Calculated properties

According to r2SCAN, the recoil ejection of Cl from the surface of reconstructed OH-terminated amorphous Al₂O₃ after addition of HCl at 3.6 per nm² (kick along the outward normal to the Cl atom, which has no covalent bonds to the surface and is outermost, 1.11 nm² cell at 0 K) (remark: not checked against measurements; it's an ion on the surface but leaves neutral, so this includes moving an electron; a learned potential made the glass) has a neutral Cl removal energy at frozen geometry of 5.49 eV.

At the HSE06 level, C on O's site next to Zr on Si's site in α-quartz SiO2 (P3221) (charge +1, spin 1/2, about C1 symmetry, nucleus: Zr with 5 O at 1.89 to 2.58 Å and 1 C at 2.13 Å, part of the defect, 2.13 Å from the atom with the most spin) (remark: a lower, rearranged state exists; the isotropic part lacks core polarization) shows a ⁹¹Zr anisotropic hyperfine coupling constant b (A∥ = a + 2b) of -5.11 MHz.

At the r²SCAN on r²SCAN+rVV10 geometries level, a surface Ta atom (bonded to 5 N, and to Si of the adsorbate; 0.6 Å below the adsorbate-free surface's top heavy atom) beside intact adsorbed SiCl4 on uncovered, distorted (100) face of TaN in its cubic phase (coverage 0.65 per nm²) (remark: the thin slab distorts; the surface is metastable, as it has a lower form; partly dissociated, with a bond stretched by over 18%; at best metastable, as a reacted form is lower) shows a ground-state partial charge on Ta from Bader analysis of 1.80 e and a Bader charge of Ta with the core hole (hole charge included) of 1.28 e.

According to HSE06, Sn_Hf–Liᵢ in monoclinic HfO₂ (in its lowest form at each charge) (remark: not checked against measurements) has a lowest of the three principal elastic dipole components, charge -1, Fermi level pinned to the VBM (positive = lattice dilation) of 19.5 eV, an intermediate principal double-force moment of the defect (elastic dipole, positive = expansive), charge -1, Fermi level at the top of the valence band of 22.7 eV and a maximum eigenvalue of the elastic dipole tensor P_ij for q = -1 and E_F = E_VBM (positive = expansive) of 23.9 eV.

According to ωB97X-D3(BJ), the reactant complex of the gas-phase oxidative addition Rh(C2H4)2(acac) + HF → RhH(C2H4)2(acac)F (singlet; acac: acetylacetonate) has an entropy with respect to the infinitely separated reactants (298 K, 1 bar) of -126.3 J/(mol K), an oxygen–hydrogen interatomic distance for the additional bond joining the reactants of 1.58 angstrom, an O-H MBO (additional reactant–reactant bond) of 0.12 and a Hirshfeld charge of the first reactant fragment of 0.14 e.

At the rev-vdW-DF2//r²SCAN+rVV10 level, the reaction (O)2Zr(NMe2)2* + H2O → (O)2Zr(NMe2)(OH)* + HNMe2 (co-reactant's ligand exchange; following O-H* + Zr(NMe2)4 → O-Zr(NMe2)3* + HNMe2 and then O-H* + O-Zr(NMe2)3* → (O)2Zr(NMe2)2* + HNMe2; the grafted Zr is bonded to four O of the surface) on monoclinic ZrO₂(1̄11) ALD starting surface with 4.5 bridging hydroxyls (OH) per nm² (1.33 nm² cell) (remark: r2SCAN+rVV10 missed its lab check on barriers; a higher saddle may lie on the way; the saddle covers only a later part of the step; the saddle covers only part of the step) shows a reverse reaction barrier measured from an intermediate of 0.24 eV.

At the G0W0@ωB97X-D3(BJ)//ωB97X-D3(BJ) level, gaseous RuH(hfac)(CO)2 (name: dicarbonyl(hexafluoroacetylacetonato)hydridoruthenium) (remark: not checked against measurements) shows a binding energy of occupied level 1, counted from the highest, with levels of like energy grouped of 9.5 eV, a binding energy of occupied level 2, counted from the highest, with levels of like energy grouped of 9.9 eV, a binding energy of occupied level 3, counted from the highest, with levels of like energy grouped of 10.5 eV, a binding energy of occupied level 4, counted from the highest, with levels of like energy grouped of 11.5 eV, a binding energy of occupied level 5, counted from the highest, with levels of like energy grouped of 12.5 eV and a binding energy of occupied level 6, counted from the highest, with levels of like energy grouped of 12.8 eV.

According to PBE0-D3(BJ)/SMD//B3LYP-D4 with no outer waters, the reaction of the [Ce(C₆H₄O₂)(H₂O)₇]⁺ cation with the C₆H₄O₂²⁻ dianion in water to produce [Ce(C₆H₄O₂)₂(H₂O)₄]⁻ plus 3 H₂O (ligand, in any protonation state: catecholate) (remark: the same calculation in ωB97M-V/SMD missed its lab check; the method's mean absolute error on like measurements is 10.0 log units) has a log K for binding at 25 °C of 18.3.

According to rev-vdW-DF2, CH₃N(CH₃)CH₂CHNCH₃(ads) on Ni₂Al₃(101̄1) with Al termination (remark: this method missed its lab check on binding energies) has a free energy of adsorption with harmonic vibrational contributions at 200 °C and 10 Pa of -1.47 eV, a free energy of adsorption with harmonic vibrational contributions at 300 °C and 10 Pa of -1.15 eV and a free energy of adsorption with harmonic vibrational contributions at 400 °C and 10 Pa of -0.84 eV.

At the LAK + Landauer transport level, P at the Σ13 (431)[-111] symmetric tilt grain boundary in fcc Cu (substituting for Cu, 3.07 solute atoms per nm²) (remark: the same calculation in r2SCAN missed its lab check on pure metals' clean boundaries; may not be converged) shows an impurity-induced excess boundary resistance (resistance × area) of 0.329 fΩ m², an AR of 0.475 fΩ m², a mean electron reflectivity of 35.4 % and a Landauer G/A of 0.7448 ×10¹⁵ S/m².

According to PBEsol ΔSCF on r²SCAN+rVV10 geometries, an O atom (bonded to Mo, and to La of the surface; one of 2 alike) of intact adsorbed MoO2Cl2 on bare h-La₂O₃(0001) (coverage 0.83 per nm²) (remark: not checked against measurements; a little less sure, as it converged slowly) has a chemical shift ΔE_b of the oxygen 1s binding energy relative to oxygen bonded to molybdenum in MoO₂Cl₂ vapour of -2.97 eV.

According to optB88-vdW//rev-vdW-DF2, the reaction Ru(CO)5* + O* → Ru(CO)4* + CO2* on Ru(0001) (remark: this method puts whole depositions too far uphill; a ligand is bound by another atom than usual) has a surface reaction energy ΔE, each adsorbate in its own cell of 1.26 eV.

At the HSE06 level, B_C–S_C in diamond (C) (charge 0, spin 1/2, about Cs symmetry, nucleus: C with 4 C at 1.52 to 1.55 Å, 3.92 Å from the atom with the most spin, mean of 2 alike) shows an A(¹³C) principal value (smallest in magnitude) of 23.7 MHz, a middle principal component of the carbon-13 HFC tensor (ordered by magnitude) of 24.0 MHz, a largest-magnitude principal value of the ¹³C hyperfine tensor of 28.2 MHz and a core-polarization contribution to the ¹³C isotropic hyperfine coupling constant of -0.71 MHz.

According to PBEsol, the band of the symmetric B-H stretch of BH2 bonded to two Ge (one mode per cell) at the reacting site after the step B2H6(g) → BH3* + BH3(g) (at the two atoms of one dimer (bare Ge and bare Ge)) on otherwise H-covered Ge(001)-2×1 (2.6 nm² cell) (remark: not checked against measurements; the product may have lower forms; rough, from few k-points) has an IR intensity per cell summed over both in-plane directions of 0.5 km/mol.

According to LAK on r²SCAN geometries, an O atom (bonded to 4 In; 3.55 Å from the defect) at an O vacancy with one H 4.2 Å away (charge -1; as H on metal; the missing O was bonded to 2 In and 1 Zn; the metals nearest to the vacant site are In at 1.6 Å, In at 1.8 Å, Zn at 2.2 Å, Zn at 2.6 Å and In at 3.4 Å) in low-density a-InGaZnO₄ model with ρ = 5.24 g·cm⁻³ (remark: such values missed their lab check; a learned potential made the glass; metals trap two of the electrons, and in HSE06 such forms are almost never as stable as charge +1) has a ¹⁷O quadrupolar coupling constant C_Q of 2.38 MHz.

At the rev-vdW-DF2 level, an ordered monolayer of the carboxylic acid C13H23F3O2 (R-COOH → RCOO* + ½ H2, R = 12,12,12-trifluorododecyl) on bare Ag(111) (3.47 molecules per nm², 1 per cell) (remark: this kind of calculation missed its lab check) shows a height of the monolayer's topmost atom above that of the uncoated surface, excluding hydrogen atoms of 13.5 angstrom.